Computed values

Q: What does PBEsol ΔSCF on r²SCAN+rVV10 geometries give for a C atom (bonded to 3 H and N; one of 2 alike) of intact adsorbed SiH3(NMe2) on bare CoSi2(111), ending in a Si-Co-Si trilayer (coverage 0.91 per nm²) (remark: not checked against measurements; at best metastable, as a reacted form is lower)?
A: The core-level C 1s binding-energy shift (relative to C bonded to 3 H and N in gaseous SiH3(NMe2), after adding the adsorbate-free surface's work function) is -0.59 eV.

Q: What does HSE06 hybrid DFT give for N_O point defect close to the interface of amorphous HfO2 on amorphous InGa3Zn2O8 (6.4 Å from interface 1 in a-InGa3Zn2O8, coordinated by 2 Ga and 1 In) (remark: one site in one model; this method missed its lab check)?
A: The U_eff = E(q+1) + E(q−1) − 2E(q) at q = 0 is 0.13 eV.

Task: estimate the HSE06 ΔSCF result for an O atom (bonded to 4 Al at 1.84 to 2.15 Å; 2.8 Å from the defect's centre; 3.2 Å into the amorphous Al2O3 from the interface) at In on Al's site (charge 0; 1.4 Å into the amorphous Al2O3 from the interface) in a stack of Al2O3 on InGaZnO4 (both amorphous) (remark: atoms' shifts narrowly missed their lab check; one small model of the interface; includes a wider rearrangement of the stack; atoms move off their sites).
Answer: O 1s core-level shift with respect to the mean binding energy in the interior of a-Al2O3 without the defect 0.59 eV

Q: What does PBEsol on r²SCAN geometries give for Ti migration by the interstitial mechanism in MoP in P-6m2 (remark: not checked against measurements)?
A: The E_m in the (001) plane is 0.73 eV, the migration energy for three-dimensional diffusion is 0.89 eV and the transition-state solution energy of Ti, highest saddle, vs. elemental bulk Ti is 6.27 eV.

Q: What does DD-PBE0 on HSE06 geometries give for the hafnium-nitrogen pair (Hf_Zr–N_O) in m-ZrO2 (charge 0, spin 1/2, on the O site with 3 Zr at a mean 2.09 Å, about C1 symmetry, nucleus: Hf with 6 O at 2.04 to 2.24 Å and 1 N at 2.11 Å, part of the defect, 2.11 Å from the atom with the most spin) (remark: this charge is never the stable one; the isotropic part lacks core polarization)?
A: The isotropic component of the ¹⁷⁷Hf hyperfine tensor is -23.2 MHz and the axial part (A∥ − A_iso)/2 of the ¹⁷⁷Hf hyperfine tensor is -0.83 MHz.

Task: estimate the r2SCAN meta-GGA result for the bcc W Σ13 (431)[-111] symmetric tilt grain boundary containing C (one solute per 1.02 nm² of boundary area) (remark: not checked against measurements).
Answer: interstitial-solute surface segregation energy, bulk W reference, as-cleaved solute position (negative for favorable segregation) -2.09 eV

Q: What does RPBE on r²SCAN geometries give for one impact of a neutral 50 eV Ar atom on bare α-quartz SiO2(0001) with a siloxane-bridged termination (incident along the normal, aimed at a point 0.1 Å from the highest Si atom, on a line that passes 1.57 Å from O at the top and 1.51 Å from O 0.1 Å below the top, slab at 0 K) (remark: not checked against measurements; one trajectory, not a mean)?
A: The residual energy change ΔE (relaxed slab and departed species at rest minus unperturbed slab and free projectile) is 3.99 eV.

Task: estimate the HSE06-D3(BJ)//r²SCAN+rVV10 result for the reaction Sn* + 4 F* + 2 iPrOH(g) → Sn vacancy + SnF2(OiPr)2(g) + 2 HF(g) at a top Sn atom (originally bonded to 5 O and 1 F) on fluorinated rutile SnO2 (110) facet with 9.3 × 10¹⁴ F atoms/cm² (1.29 nm^2 surface supercell) (remark: r2SCAN+rVV10 missed its lab check on which materials etch; sensitive to the slab's thickness).
Answer: energy change of the overall reaction per etched atom 6.03 eV